gas-phase reaction BiH2I → BiH2 + I / a collision-limit estimate on CCSD(T)//PBE0-D3(BJ) (remark: not checked against measurements) / log10 of the upper limit to the high-pressure-limit rate constant (s⁻¹) at 200 °C -5.4 / log10 of the upper limit to the high-pressure-limit rate constant (s⁻¹) at 300 °C -1.8 / log10 of the upper limit to the high-pressure-limit rate constant (s⁻¹) at 400 °C 0.8
formation of Mo(HF)(NH)* from Mo(NH2)F* on the Mo/N-terminated (001) surface of β-Mo2N / harmonic transition-state theory on r²SCAN+rVV10//rev-vdW-DF2 (remark: the same calculation in rev-vdW-DF2 missed its lab check on barriers) / log₁₀ of the forward rate constant kf (s⁻¹) at 200 °C -11.9 / log₁₀ of the forward rate constant kf (s⁻¹) at 300 °C -7.2 / log₁₀ of the forward rate constant kf (s⁻¹) at 400 °C -3.9 / log10 kr (s⁻¹) for the reverse reaction at 300 °C 9.8